{"compound": "tetragonal LiZnAsS₄", "space_group": "I4̄, no. 82", "system": "Ge(As) defect", "method": "r²SCAN+rVV10, against HSE06's band edges", "acceptor ionization energy [eV]": 1.03, "depth of the deepest CTL from the closest band edge [eV]": 1.03, "acceptor PL peak energy [eV]": 1.39, "classical capture barrier [eV]": 0.75}
{"compound": "IrSbO3", "space_group": "R-3", "system": "Sn on Sb's site", "method": "r²SCAN+rVV10, against HSE06's band edges", "acceptor ionization energy [eV]": 0.19, "depth of the deepest CTL from the closest band edge [eV]": 0.19, "acceptor PL peak energy [eV]": 1.76, "classical capture barrier [eV]": 9.82}
{"compound": "Cd3SiO5", "space_group": "P4/nmm", "system": "Na on Cd's site", "method": "r²SCAN, against HSE06's band edges", "acceptor ionization energy [eV]": 0.86, "depth of the deepest CTL from the closest band edge [eV]": 0.86}
{"compound": "ZnIBr", "space_group": "Pmmn", "system": "Li on Zn's site", "method": "r²SCAN+rVV10, against HSE06's band edges", "acceptor ionization energy [eV]": 0.91, "depth of the deepest CTL from the closest band edge [eV]": 0.91}
{"compound": "orthorhombic Cs₂CuNbTe₄", "space_group": "Fddd, no. 70", "system": "Sb(Te) defect", "method": "r²SCAN, against HSE06's band edges", "acceptor ionization energy [eV]": 0.81, "depth of the deepest CTL from the closest band edge [eV]": 0.65}
{"compound": "chalcopyrite silver aluminum disulfide", "space_group": "I4̄2d, no. 122", "system": "Be(Al) defect", "method": "r²SCAN+rVV10, against HSE06's band edges", "acceptor ionization energy [eV]": 0.62, "depth of the deepest CTL from the closest band edge [eV]": 0.62}
{"compound": "trigonal AlSi₃C₃N", "space_group": "P3m1, no. 156", "system": "Be(Al) defect", "method": "r²SCAN, against HSE06's band edges", "acceptor ionization energy [eV]": 0.43, "depth of the deepest CTL from the closest band edge [eV]": 0.43, "defect emission peak energy [eV]": 1.89, "classical capture barrier [eV]": 1.08}
{"compound": "trigonal YCu₂ScTe₂Se₂", "space_group": "P3m1, no. 156", "system": "V(Cu) defect", "method": "a hydrogen-like model (on r²SCAN's band mass)", "remark": "a hydrogen-like estimate", "acceptor ionization energy [eV]": 0.01, "depth of the deepest CTL from the closest band edge [eV]": 0.01}
{"compound": "chalcopyrite magnesium silicon diphosphide", "space_group": "I4̄2d, no. 122", "system": "Li(Mg) defect", "method": "r²SCAN, against HSE06's band edges", "acceptor ionization energy [eV]": 0.39, "depth of the deepest CTL from the closest band edge [eV]": 0.39, "acceptor PL peak energy [eV]": 1.35}
{"compound": "monoclinic Y₂ScIrS₆", "space_group": "P2₁/c, no. 14", "system": "Ca(Y) defect", "method": "a hydrogen-like model (on r²SCAN's band mass)", "remark": "a hydrogen-like estimate", "acceptor ionization energy [eV]": 0.03, "depth of the deepest CTL from the closest band edge [eV]": 0.03}
{"compound": "hexagonal WMoS₄", "space_group": "P6̄m2, no. 187", "system": "Hᵢ defect", "method": "r²SCAN+rVV10, against HSE06's band edges", "acceptor ionization energy [eV]": 0.92, "depth of the deepest CTL from the closest band edge [eV]": 0.47}
{"compound": "triclinic CuZn₁₄Ga₄Al₅V₈N₃₂", "space_group": "P1, no. 1", "system": "Li(Zn) defect", "method": "r²SCAN, against HSE06's band edges", "acceptor ionization energy [eV]": 0.42, "depth of the deepest CTL from the closest band edge [eV]": 0.42, "acceptor PL peak energy [eV]": 1.94, "classical capture barrier [eV]": 3.78}
{"compound": "Tl2CaSe2", "space_group": "R-3m", "system": "Na on Ca's site", "method": "a hydrogen-like model (on r²SCAN+rVV10's band mass)", "remark": "a hydrogen-like estimate", "acceptor ionization energy [eV]": 0.02, "depth of the deepest CTL from the closest band edge [eV]": 0.02}
{"compound": "tetragonal Zn₂SnS₄", "space_group": "I4̄, no. 82", "system": "Cu(Zn) defect", "method": "r²SCAN, against HSE06's band edges", "acceptor ionization energy [eV]": 1.31, "depth of the deepest CTL from the closest band edge [eV]": 1.27, "defect emission peak energy [eV]": 1.04, "classical capture barrier [eV]": 1.20}
{"compound": "λ-Ta2O5", "space_group": "Pbam", "system": "Zr on Ta's site", "method": "r²SCAN, against HSE06's band edges", "acceptor ionization energy [eV]": 0.30, "depth of the deepest CTL from the closest band edge [eV]": 0.30}
{"compound": "Cu4TiS4", "space_group": "P-43m", "system": "P on S's site", "method": "r²SCAN, against HSE06's band edges", "acceptor ionization energy [eV]": 1.10, "depth of the deepest CTL from the closest band edge [eV]": 1.10, "acceptor PL peak energy [eV]": 1.31, "classical capture barrier [eV]": 7.00}